Computed values

We ran HISS on a (110)-oriented surface of orthorhombic Sr$_{2}$MgBi$_{2}$ (space group No. 36) (9.4 Å thick) and found that its theoretical E$_{gap}$ is 1.01 eV.
When Zr5Sb3 (space group P63/mcm) is calculated with TPSS, the DOS near E$_{F}$ (about ±0.4 eV) is 0.864 states/eV per atom.
We ran DFT-PBEsol on monoclinic Zn$_{2}$CdIn$_{3}$P$_{3}$Se$_{3}$ (space group No. 8) (remark: doubtful) and found that its ε(0) is 13.3.
When trigonal MgSnCoF$_{6}$ (space group No. 149) is calculated with r²SCAN+rVV10, the magnetic moment is 0.33 μB per atom.
When an In dopant on a Zn site in monoclinic Cu$_{2}$ZnSiSSe$_{3}$ (space group No. 8) (1/4 substitution) is calculated with DFT-HSE06, the theoretical largest energy gap near the Fermi level is 1.010 eV and the theoretical gap between the highest occupied and lowest unoccupied levels is 0.000 eV.
When a sheet of HgGaTeI (space group P3m1) (1 layer) is calculated with optB88-vdW (remark: doubtful: it includes the strain energy of another functional's geometry), the heat of formation is -0.43 eV atom⁻¹.
When tetragonal PdNi$_{2}$Ge$_{2}$Si (space group No. 99) is calculated with DFT-r2SCAN, the C$_{33}$ is 269.6 GPa, the C$_{44}$ is 53.05 GPa, the isotropic Poisson ratio (VRH) is 0.347, the longitudinal sound velocity v$_{l}$ (polycrystalline) is 5.160 km s⁻¹, the aggregate shear-wave velocity V$_{S}$ is 2.495 km s⁻¹ and the Θ$_{D}$ (elastic) is 347.1 K.
When a (101)-oriented surface of tetragonal Ni$_{2}$AuSn (space group No. 139) (13.2 Å thick) is calculated with DFT-r2SCAN, the avg. NN distance r$_{NN}$ is 2.627 Å, the extent of the slab's atomic coordinates along the surface normal is 11.51 Å and the minimum nearest-neighbour distance is 2.549 Å.
When orthorhombic HfMoGe (space group No. 62) is calculated with r²SCAN+D3(BJ), the heat of formation is -0.62 eV atom⁻¹.
We ran PET-OMat-S (machine-learned potential) on tetragonal Mn$_{2}$IrPtSn$_{2}$ (space group No. 115) and found that its polycrystalline shear modulus in the Voigt-Reuss-Hill approximation is 23.46 GPa, its E$_{Hill}$ is 65.65 GPa, its energy relative to the composition-weighted average of MnPtSn and MnIrSn in their F$\bar{4}$3m forms is 4.583 meV per atom, its isotropic Poisson ratio (VRH) is 0.399, its longitudinal sound velocity v$_{l}$ (polycrystalline) is 3.682 km s⁻¹ and its aggregate shear-wave velocity V$_{S}$ is 1.507 km s⁻¹.
We ran DFT-r2SCAN on the (101) surface of K2SCl4Br2 (space group I4/m) (11.3 Å film) and found that its EA is 4.43 eV.
We ran r²SCAN+D3(BJ)-ATM on a (100)-oriented surface of orthorhombic YTaN$_{2}$O (space group No. 62) (8.5 Å thick) and found that its EA is 3.57 eV.